r2SCAN+rVV10 predicts that the etch step *Al + *Cl → AlCl(g) (the Al is an adatom, and takes Cl from the terrace) on NiAl(110) with 1.1 Cl per nm² on its terrace (0.92 nm² cell) has a r(Al-Cl) at the TS, bond formed of 2.98 Å, a r(Al-Cl) at the TS, bond broken of 3.30 Å, a Ni-Cl distance at the transition state, a bond that the reaction breaks, shorter of two of 2.57 Å, a Ni–Cl distance at the saddle point, longer of two bonds broken by the reaction of 4.51 Å and a lower bound on the imaginary frequency of the first-order saddle point of 97 cm^-1.

r2SCAN+rVV10 predicts that the reaction AlCl3 → AlCl2* + Cl* (dissociative adsorption) on clean Rh(111) (0.99 nm² cell) (remark: r2SCAN+rVV10's magnetism here may be an artefact) has a d(Al–Cl) at the TS (bond cleaved) of 2.53 Å and a minimum possible magnitude of the imaginary frequency at the saddle point of 86 cm^-1.

r2SCAN+rVV10 predicts that the etch step *AlCl2 + *Cl → AlCl3(g) (the Al is an adatom, and takes Cl from the terrace) on RuAl(110) with a terrace Cl coverage of 4.0 nm⁻² (1.00 nm² cell) (remark: r2SCAN+rVV10's magnetism here may be an artefact) has a r(Al-Cl) at the TS, bond formed of 2.54 Å, a Ru-Cl distance at the transition state, a bond that the reaction breaks, shorter of two of 2.48 Å, a Ru–Cl distance at the saddle point, longer of two bonds broken by the reaction of 3.01 Å, a r(Al-Cl) at the TS, bond broken of 2.75 Å and a lower bound on the imaginary frequency of the first-order saddle point of 116 cm^-1.

r2SCAN+rVV10 gives the etch step *AlCl2 + *Cl → AlCl3(g) (the Al is an adatom, and takes Cl from the terrace) on Al(111) with 3.6 Cl per nm² on its terrace (1.10 nm² cell) a r(Al-Cl) at the TS, bond formed of 3.12 Å and a lower bound on the imaginary frequency of the first-order saddle point of 114 cm^-1.

r2SCAN+rVV10 predicts that the etch step *AlF3 + HCl(g) → *AlF3-Cl + H (on 1 O) (HCl splitting its H-Cl bond) on fluorinated α-Al2O3(1-102), with 8.2 terminal F and 8.2 bridging F per nm² (1.22 nm² cell) (remark: the saddle covers only a later part of the step; the surface is metastable, as it has a lower form) has a Al-Cl distance at the transition state (a bond that the reaction forms) of 2.16 Å, a scissile Cl–H bond length in the transition structure of 1.49 Å and a lower limit on the imaginary-mode frequency νi at the saddle point of 725 cm^-1.

r2SCAN+rVV10 predicts that the reaction AlCl3 → AlCl2* + Cl* on clean Ru(0001) (1.01 nm² cell) has a dTS(Al–Cl) of the bond cleaved in the reaction of 2.46 Å, a lower bound on the saddle-point imaginary frequency of 60 cm^-1 and a zero-point energy difference between the transition state and the separated reactants of 0.00 eV.